{"compound": "reaction Mo((CH3)3CN)2(N(CH3)2)2(g) + 6 SiH2Cl2(g) → MoSi2(s) + 2 CH3C(CH2)CH3(g) + 4 SiHCl3(g) + 2 CH3NCH2(g) + 6 H2(g) + N2(g)", "method": "r²SCAN+rVV10//rev-vdW-DF2", "remark": "this method missed its lab check, putting depositions too far uphill", "ΔE_elec of reaction [eV]": 2.37, "Gibbs free energy change at 200 °C for gaseous reactants and products each at 1 bar [eV]": -3.41, "Gibbs free energy change at 300 °C for gaseous reactants and products each at 1 bar [eV]": -4.42, "Gibbs free energy change at 400 °C for gaseous reactants and products each at 1 bar [eV]": -5.45}
{"compound": "one In atom filling a single Ni vacancy 0.3 Å beneath the Ni/Si-terminated (111) facet of NiSi", "system": "axes b < a < c, In relaxes off the site", "method": "r²SCAN+rVV10 on rescaled rev-vdW-DF2 geometries", "remark": "the same calculation in rev-vdW-DF2 missed its lab check on pure metals; metastable, as the impurity lies lower away from the site", "formation energy of substitutional In on the Ni site relative to InH3(g) − 3/2 H2(g) and ferromagnetic Ni(s) [eV]": -1.15}
{"compound": "Cl-terminated Si(100)-(2×1), one Cl per dimer atom", "system": "etch step (*Ge)SiCl3 + Cl(g) → *Ge• + SiCl4(g) (Cl• breaking the last Si-Ge back bond, from the Si side; once the site has reacted with 2 Cl2; Ge in place of three of the site's Si neighbours), 1.18 nm² cell", "method": "rev-vdW-DF2//r²SCAN+rVV10", "remark": "r2SCAN+rVV10 missed its lab check on barriers; a lower path may exist; includes the strain of a crowded layer; semilocal DFT tends to lower or remove radicals' barriers; without the halogen atom's spin-orbit coupling", "energy of the TS referenced to the separated reactants [eV]": -0.11}
{"compound": "baddeleyite (ZrO2)", "system": "iron interstitial defect", "method": "r²SCAN with HSE06 band edges", "remark": "a lower state may be missing; such peaks were too low in GaN", "peak photon energy emitted if electron capture by the +3 charge state is radiative [eV]": 2.21}
{"compound": "gas-phase dissociative electron attachment e⁻ + Pd(allyl)H → PdH⁻ + allyl", "method": "PBE0-D3(BJ)//ωB97X-D3(BJ)", "remark": "not checked against measurements", "thermochemical threshold at 0 K [eV]": 0.91}
{"compound": "unsupported ultrathin film of rutile-phase GeO2 (P42/mnm) consisting of 4 cation planes parallel to (110)", "system": "bare", "method": "r²SCAN+rVV10", "remark": "not checked against measurements; the k-mesh can miss a band edge", "two-surface average ionization energy (IE) [eV]": 8.28, "E_vac − E_CBM averaged over both faces [eV]": 6.08, "calculated band-gap energy (counting any surface states) [eV]": 2.20}
{"compound": "GaAs", "space_group": "F-43m", "system": "ordered alloy with Al on 1 of 4 Ga sites, neutral Ga3AlAs4 cell of symmetry P-43m, in tension along [111], other stresses relaxed", "method": "r2SCAN", "lateral strain ε_lat normal to the plane containing the load axis and [1-10] at 15% longitudinal tensile strain [%]": -1.4, "lateral strain ε_lat normal to the plane containing the load axis and [1-10] at 16.2% longitudinal tensile strain [%]": -1.5, "lateral strain ε_lat normal to the plane containing the load axis and [1-10] at 16.9% longitudinal tensile strain [%]": -1.4, "lateral strain ε_lat normal to the plane containing the load axis and [1-10] at 17.5% longitudinal tensile strain [%]": -1.4}
{"compound": "α-cristobalite SiO2(101) with 4.9 ≡Si-OH per nm² (one OH per surface Si bearing it)", "system": "etch step (*O)3Si(OH) + HCl(g) + H2O(g) → (*O)3SiCl + H2O(g) + H2O(g) (HCl replacing OH, with H2O as the proton's relay), 1.63 nm² cell", "method": "rev-vdW-DF2//r²SCAN+rVV10", "remark": "not checked against measurements", "co-adsorption energy of both molecules before reaction (negative if bound) [eV]": -1.28, "ΔEr from isolated reactants to desorbed products [eV]": 0.19, "reaction energy with products still adsorbed, relative to the separated reactants [eV]": -0.24, "co-desorption energy of the two gaseous products [eV]": 0.43}
{"compound": "gas-phase DEA reaction OsO2Cl2 + e⁻ → OsO2Cl + Cl⁻", "method": "PBE0-D3(BJ)//ωB97X-D3(BJ)", "remark": "not checked against measurements", "thermochemical threshold at 0 K [eV]": -0.97}
{"compound": "Si(001) channel with Al-doped HfO2/SiO2 as gate dielectric", "system": "model's 3 O atoms bonded to one Hf and one Si in the amorphous HfO2 in a stack", "method": "PBEsol on HSE06 geometries", "remark": "atoms' shifts narrowly missed their lab check; one small model of the interface; includes this model's interface dipole", "mean O 1s binding energy shift in the initial-state approximation with respect to the average line position within the amorphous SiO2 on top of the channel [eV]": 0.07, "lowest initial-state O 1s chemical shift referenced to the average binding energy in the interior of the amorphous SiO2 on the upper channel surface [eV]": -0.25, "max ΔBE_initial(O 1s) vs. the interior average of a-SiO2 on the upper channel surface [eV]": 0.39}
{"compound": "F loss from adsorbed Mo(NH)F2 to give Mo(NH)F* and F* on β-Mo2N(001) with Mo/N termination", "method": "RPBE//rev-vdW-DF2", "Ea from the adsorbed reactant [eV]": 0.56}
{"compound": "interstitial H near the interface between nitrided SiO2 and the polar faces of 4H-SiC", "system": "1.1 Å into the amorphous SiO2 from interface 1, the Si face, (0001), of 4H-SiC against nitrided SiO2, bonded to 1 C at charge +2, bonded to 1 Si at charge -1, Fermi level at the VBM of 4H-SiC, against H2 molecules", "method": "HISS", "remark": "one site in one model; not checked against measurements", "ΔHf (q = +1) [eV]": -2.72, "ΔHf (q = 0) [eV]": -0.62, "ΔHf (q = -1) [eV]": 2.03}
{"compound": "amorphous InGaZnO4", "system": "Zn atom (neighbours O at 1.96, 2.01 and 2.10 Å; nearest metal Ga at 2.71 Å; 1.61 Å from the defect) at an O vacancy (charge +1; the missing O was bonded to 1 In, 1 Ga and 2 Zn; nearest metals Zn at 1.6 Å, Ga at 1.9 Å, Zn at 2.3 Å, In at 3.0 Å and Ga at 3.2 Å)", "method": "HSE06 on r²SCAN geometries", "remark": "a learned potential made the glass; the structure isn't a minimum in HSE06; this form is never the stable one in HSE06", "atomic s spin population ρs in the PAW sphere [electrons]": 0.063, "p spin population ρp inside the atom's PAW sphere [electrons]": 0.046, "d spin density integrated over the atom's PAW sphere [electrons]": 0.008}
{"compound": "antiparallel bilayer of CdI2-type ZnCl2 on H-MoTe2 in AbA AcB stacking", "system": "sites lettered from the bottom, anions in capitals, strained to a common lattice", "method": "rev-vdW-DF2", "remark": "not checked against measurements; sensitive to the choice of valence shells", "total energy relative to the AbA BaC configuration [meV per unit cell]": 53.36, "vertical separation between the closest atomic planes of neighboring layers [Å]": 3.893}
{"compound": "HfZrO4", "space_group": "Pc", "system": "Y on Hf's site, net spin 1 μB at charge 0 and 0 μB at charge -1", "method": "HISS + one-dimensional multiphonon theory with HSE06 coupling", "remark": "the same atoms are lower as another defect; the host also self-traps holes; from an extrapolated curve; near or past the s-wave limit, so it only shows fast capture; such values missed their lab check badly, and real capture can be far faster", "direct nonradiative multiphonon hole capture cross section at T = 300 K, initial charge state -1 [cm²]": 3.6e-13}
{"compound": "Y-for-Ta substitution in amorphous Ta4N5", "system": "mean over sites", "method": "RPBE on r²SCAN geometries", "remark": "not checked against measurements; a learned potential made the glass; only 2 sites gave a value; sites were chosen for an easy hop of the host's atom", "E_bind to an adjacent Ta vacancy (> 0 for attraction) [eV]": 0.22, "ΔE‡ for the hop into a neighboring Ta vacancy [eV]": 1.06, "vacancy-mechanism activation energy referenced to Ta self-diffusion, ΔEm − Eb with Eb positive for attraction [eV]": -0.47}